Computed values

## Ru3Rh4 [C2/m], (100) surface, 4.5 Å film
LDA results
work function: 4.80 eV

## L10 NiFe, (110) surface, 8.7 Å film
PBE results
work function: 4.38 eV

## IrCo2 [Immm, No. 71], (100) surface, 6.4 Å film
PBEsol results
remark: doubtful
work function: 4.74 eV

## NiCu5 [P4/mmm, No. 123], (110) surface, 5.3 Å film
rSCAN results
work function: 4.82 eV